Simulation summary

1. 1T-VTe2 (space group P-3m1): r2SCAN+rVV10 total magnetic moment per atom 0.42 μ_B/atom
2. GdCuSi (space group P6₃/mmc): DFT (PBEsol) total magnetic moment per atom 2.36 μ_B/atom; vs experiment: GdCuSi (AlB2 type, P6/mmm): saturation moment per atom = 2.3 μB
3. Ni₂MnFe (space group Pmma), 2/2 superlattice: r2SCAN-L (remark: not the ground state) total magnetic moment per atom 1.36 μ_B/atom
4. HfTiBr₆ (space group P3̄1m): EV93 (remark: doubtful: the k-mesh, or the interpolation on it, may be too coarse) total magnetic moment per atom 0.07 μ_B/atom
5. Eu2Zn2SiGe (space group P-6m2), 1 + 1 superlattice: DFT (PBEsol) total magnetic moment per atom 2.33 μ_B/atom
6. AgAuCu₂Co₂Sn₂ (space group Pmmm), 2/2 superlattice: vdW-DF-cx total magnetic moment per atom 0.08 μ_B/atom
7. HfFeIr2Co2Al2 (space group P-4m2): optB86b-vdW total magnetic moment per atom 0.68 μ_B/atom
8. MgFePt₂ (space group Pmmm): MS-PBEl total magnetic moment per atom 0.93 μ_B/atom
9. FePtCo₂Mn₄Pd₄ (space group P1), 4/4 superlattice: r2SCAN meta-GGA total magnetic moment per atom 2.00 μ_B/atom
10. NbCrB₃ (space group C2/m), 2/2 superlattice: r2SCAN meta-GGA total magnetic moment per atom 0.34 μ_B/atom
11. Mn₂Rh₂Co₂AlGa (space group P4̄m2), 2/2 superlattice: DFT-LDA total magnetic moment per atom 1.01 μ_B/atom
12. Mn₄Fe₂Pb₃Ge₃ (space group Pmmm), 1/1 superlattice: HSE06 hybrid DFT total magnetic moment per atom 1.52 μ_B/atom
13. Li₂TiCrSe₄ (space group P2/m): DFT-LDA total magnetic moment per atom 0.46 μ_B/atom
14. MnZnMo₂O₈ (space group P1̄), 2/2 superlattice: r2SCAN meta-GGA total magnetic moment per atom 0.42 μ_B/atom
15. KFeO3 (space group Pm-3m): vdW-DF-C09 total magnetic moment per atom 0.80 μ_B/atom
16. Fe₂Pt₂NiAuCu₂ (space group P4̄m2), 2/2 superlattice: r2SCAN+rVV10 total magnetic moment per atom 0.99 μ_B/atom